First-principles data

With PET-OMat-S (machine-learned potential), we obtain for MnFeHfSi₂ in I-4m2 an elastic modulus C44 of 88.64 GPa, a ν (Hill average) of 0.310, an isotropic aggregate V_P of 5.734 km s⁻¹, an isotropic aggregate V_S of 3.007 km s⁻¹ and a θ_D from elastic constants of 415.8 K.
Calculations on BaSrAg₂P₂ in P-3m1 with LDA yield an elastic modulus C44 of 40.54 GPa, a ν (Hill average) of 0.243, an isotropic aggregate V_P of 4.637 km s⁻¹, an isotropic aggregate V_S of 2.700 km s⁻¹ and a θ_D from elastic constants of 313.1 K.
With PET-OMat-S (machine-learned potential), we obtain for Cu4RuAl5 in P4/mmm an elastic modulus C44 of 82.96 GPa, a ν (Hill average) of 0.325, an isotropic aggregate V_P of 5.755 km s⁻¹, an isotropic aggregate V_S of 2.929 km s⁻¹ and a θ_D from elastic constants of 412.2 K.
With SevenNet-0 (machine-learned potential), we obtain for cesium tetrafluoroargentate(III) (CsAgF₄) in P4/mmm an elastic modulus C44 of 5.04 GPa, a ν (Hill average) of 0.354, an isotropic aggregate V_P of 3.523 km s⁻¹, an isotropic aggregate V_S of 1.674 km s⁻¹ and a θ_D from elastic constants of 207.2 K.